G0W0@ωB97X-D3(BJ)//ωB97X-D3(BJ) predicts that gaseous Ru(CO)(N2) (name: carbonyl(dinitrogen)ruthenium) (remark: not checked against measurements) has a vertical ionization energy from occupied level 1 (counted from the HOMO, degenerate levels as one) of 7.2 eV, a vertical ionization energy from occupied level 2 (counted from the HOMO, degenerate levels as one) of 7.6 eV, a vertical ionization energy from occupied level 3 (counted from the HOMO, degenerate levels as one) of 8.0 eV, a vertical ionization energy from occupied level 4 (counted from the HOMO, degenerate levels as one) of 8.2 eV, a vertical ionization energy from occupied level 5 (counted from the HOMO, degenerate levels as one) of 8.8 eV and a vertical ionization energy from occupied level 6 (counted from the HOMO, degenerate levels as one) of 14.3 eV.

r2SCAN gives an extra S atom in amorphous Ti37Al27C36 (in one cell, at the most stable site, with nearby atoms Al 2.32, Ti 2.34, Ti 2.40, Ti 2.52, Ti 2.59 Å away) (remark: a most stable site has a host atom moved to another place, and a lower one may have been missed; a learned potential made the glass) a net Bader charge of the sulfur atom of -1.55 e, an approximate partial volume of S of 16.1 Å3 and a maximum host-atom displacement (C atom) of 4.73 Å.

rev-vdW-DF2 gives the reaction Mo(N(CH$_3$)$_2$)4* → Mo(N(CH$_3$)$_2$)3* + N(CH$_3$)$_2$* on Mo(321) precovered with 10.8 O per nm² (surface cell area 1.67 nm²) (remark: the barrier may be far too high, as the path may not begin at the reactant's lowest pose; the layer rearranges into a higher form than its reference, and a lower one may exist) a Mo-N bond length in the transition state (breaking bond) of 2.49 Å, a magnitude of the imaginary frequency at the transition state in the rigid-slab approximation of 56 cm⁻¹, a Bader charge on the adsorbate in the transition state (net) of -0.16 e and a ZPE(TS) − ZPE(reactant state) of -0.03 eV.

DD-r2SCAN gives vanadium (V, which isn't a vacancy) on Ga's site in zinc-blende GaSb (space group F-43m) (net spin 2 μB at charge 0 and 3 μB at charge -1) (remark: such values missed their lab check) a reorganization energy in charge state 0, from the optimized geometry of charge state -1 of 0.13 eV, a S (q = 0, from the q = -1 geometry) of 14, an effective harmonic phonon energy of the q = 0 potential energy curve in the 0/-1 configuration coordinate diagram of 9 meV, a reorganization energy in charge state -1, from the optimized geometry of charge state 0 of 0.12 eV, a S (q = -1, from the q = 0 geometry) of 13 and an effective harmonic phonon energy of the q = -1 potential energy curve in the 0/-1 configuration coordinate diagram of 9 meV.

B3LYP-D4/C-PCM with no outer waters gives [NbO(H$_3$SiO$_4$)$_2$(OH)(H$_2$O)$_2$] in water (distorted octahedral, singlet, ligand bound by 2 O, protonated at O ×6; ligand, in any protonation state: silicate) a highest harmonic vibrational frequency of 3845 cm⁻¹.

RPBE on r2SCAN geometries predicts that Nb incorporated on the Ta sublattice (NbTa) in Ta$_5$N$_6$ (space group #193) (most favorable crystallographically distinct site) (remark: not checked against measurements) has a Nb impurity formation energy, referenced to bulk Nb and bulk Ta of -0.09 eV.

HSE06-D3(BJ)//r2SCAN+rVV10 with a CCSD(T) cluster correction gives the etch step (*Si)3SiCl + NH3(g) → (*Si)3Si(NH2) + HCl(g) (NH3 replacing Cl) on Si(111), with one Cl on each top Si atom (1.15 nm² cell) (remark: not checked against measurements) a ΔE$_{ads}$ prior to reaction (< 0 when bound) of -0.12 eV, a net energy change from isolated reactants to isolated products of 0.39 eV, a relative energy of the adsorbed product state (separated reactants = 0) of 0.17 eV and an energy required to desorb the volatile reaction product of 0.22 eV.

PBEsol on rescaled r2SCAN geometries predicts that one additional H atom incorporated in an amorphous Ta$_4$N matrix (in one cell, at the highest saddle of the easiest endless path, with nearby atoms Ta 1.79, Ta 1.92, Ta 1.98, N 2.04 Å away, without zero-point energy) (remark: not checked against measurements; for H in metallic glasses such barriers are mostly above the measured ones; a learned potential made the glass) has a permeation activation energy (per atom, referenced to gas-phase H$_2$) of 0.00 eV and a diffusion energy barrier of 0.69 eV.